DFT results

I-42d CuGaSe2(110) on Cmc21 Bi2GeO5(110) | r2SCAN+rVV10 with HSE06 band edges (remark: this method missed its lab check) | conduction-band edge of CuGaSe2 above that of Bi2GeO5 0.13 eV
ordered Ga0.5Al0.5Sb (space group I-42d), Sb antisite on the Ga site (SbGa) | DD-RSH-CAM | (2-/-) defect level above the top of the valence band 1.45 eV | (2-/-) defect level below the bottom of the conduction band 0.02 eV